Simulation summary

3C-SiC (space group F-43m, #216), substitutional Ag on the C site
functional: r2SCAN
Bader charge of the Ag atom (defect charge +3): -0.71 e
Bader charge of the Ag atom (defect charge +2): -0.69 e
Bader charge of the Ag atom (defect charge +1): -0.70 e

InAl3P4 (space group P-43m, #215), substitutional Ag on the Al site, ordered phase of the alloy
functional: r2SCAN
Bader charge of the Ag atom (defect charge +1): 0.21 e
Bader charge of the Ag atom (defect charge -2): 0.13 e

CuAu-ordered GaAlAs2 (space group P-4m2), Ag on Al's site, an ordered alloy
functional: r2SCAN
Bader charge of the Ag atom (defect charge 0): 0.11 e
Bader charge of the Ag atom (defect charge -1): 0.09 e
Bader charge of the Ag atom (defect charge -2): 0.05 e

GeSi3 (space group P-4m2, #115), substitutional Ag on the Ge site, ordered phase of the alloy
functional: r2SCAN
remark: may be far off, from a poor partition
Bader charge of the Ag atom (defect charge 0): -0.48 e

wurtzite ZnO (space group P63mc), Ag on Zn's site
functional: r2SCAN
remark: this charge state isn't settled
Bader charge of the Ag atom (defect charge +1): 0.88 e